- OH-terminated amorphous SiO2 (4.1 OH nm⁻²), reaction OctSH → C8H17S* + H* (by S-H scission, opening one of the surface's Si-O bonds; OctSH = 1-octanethiol), 2.90 nm² supercell: r2SCAN+rVV10 (remark: one patch of a glass that a learned potential made; the slab has a lower form) d_TS(H–O) of the bond formed in the reaction 1.19 Å, d_TS(S–Si) of the bond formed in the reaction 2.33 Å, d_TS(S–H) of the bond cleaved in the reaction 1.63 Å, d_TS(O–Si) of the bond cleaved in the reaction 1.86 Å, minimum possible magnitude of the transition state's imaginary frequency 891 cm^-1